DFT results

Q: What does DFT (r2SCAN) give for Be3As2 (I-42d)?
A: The volume is 15 Å3/atom.

Task: estimate the r²SCAN+U result for monoclinic CrO6Sr2W (P21/c, monoclinic).
Answer: theoretical lowest direct bandgap 0.78 eV

Q: What does DFT-PBE give for monoclinic B8FeV (P2/m, monoclinic)?
A: The maximum magnetic moment on an individual atom is 0.35 μ_B, the saturation magnetization is 0.00 T, the magnitude of the spin polarization at the Fermi level is 0.0 % and the lowest energy among non-FM spin configurations, referenced to FM is -1 meV per magnetic atom.

Task: estimate the DFT (r2SCAN) result for monoclinic Cr5RbSe8 (P2/m, monoclinic).
Answer: mass per unit volume 4.92 g/cm³, formation energy with respect to competing phases 35 meV atom⁻¹ and E_coh 3.67 eV/atom